Calculated properties

When the etch step (*O)Si(OH)3 + H3PO4(g) → *OH + Si(OH)3(OPO(OH)2)(g) (H3PO4 breaking the last Si-O back bond; once the site has reacted with 1 H2O) on α-quartz SiO2(0001) surface with 9.7 geminal OH groups per nm² (A_cell = 1.44 nm²) is calculated with rev-vdW-DF2//r²SCAN+rVV10 (remark: r2SCAN+rVV10 missed its lab check on barriers; a barrierless path may exist; a higher saddle may lie on the way), the E(TS) − E(adsorbed reactants) is 1.50 eV, the transition-state energy relative to the separated reactants is 0.37 eV, the backward barrier from the surface-bound products is 1.21 eV and the ΔE_overall (maximum of later-state minus earlier-state energy, incl. desorption) is 1.64 eV.